Crystal, Space group, Method, Atomic volume [Å³ per atom]
strontium nickel phosphide (Sr₂Ni₃P₃), "Immm, #71", r2SCAN, 16.9
C13H16Cl2N4O4S, P-1, r²SCAN+rVV10, 10.0
Mn₂BrCl₅, "Amm2, #38", r²SCAN+U+rVV10, 24.2
W-Ru-Ir compound WRuIr₆, "P4/mmm, #123", r2SCAN, 14.3
MgZnW2N4, P-3m1, r2SCAN, 9.8
tantalum iron ruthenium arsenide (Ta₂FeRuAs₂), "Pm, #6", r2SCAN, 16.3
Sc-Co-Bi compound Sc₅CoBi₂, "Pbam, #55", r2SCAN, 22.9
barium calcium gold antimonide (BaCaAuSb), "F4̄3m, #216", r²SCAN+rVV10, 30.4
Fe-Zn compound Fe₂Zn₅, "P4/mbm, #127", r2SCAN, 13.9
lanthanum cobalt silver carbide (La₂CoAgC), "P4/mmm, #123", r2SCAN, 21.4
Pt-Au compound PtAu₂, "R3̄m, #166", r2SCAN, 16.7
Cu-Au compound CuAu₅, "Cmmm, #65", r2SCAN, 16.6
calcium silver bromide (CaAgBr₄), "P2₁/c, #14", r²SCAN+rVV10, 29.7
Fr₂KYAt₆, "Fm3̄m, #225", r²SCAN+rVV10, 52.9
K4CuMg3F12, Im-3m, r2SCAN, 12.8
W-Rh-Pt compound WRhPt₂, "Pmmn, #59", r2SCAN, 14.8
palladium gold antimonide (Pd₂AuSb), "Fm3̄m, #225", r2SCAN, 17.3
La-Pd-Sn compound La₃Pd₂Sn₄, "C2/m, #12", r2SCAN, 27.4
cerium yttrium neptunium oxide (CeY₂NpO₈), "Pmmm, #47", r2SCAN, 12.7
copper scandium sulfide (Cu₂ScS₃), "C2/m, #12", r2SCAN, 18.5
AgSbH₂F₈, "P1̄, #2", r²SCAN+rVV10, 12.5
Mg-Rh-In compound Mg₆RhIn₂, "P6̄2m, #189", r2SCAN, 20.7
Cd2NpI8, C2/m, r²SCAN+rVV10, 41.9
Mn-Co compound MnCo₃, "I4/mmm, #139", r2SCAN, 11.7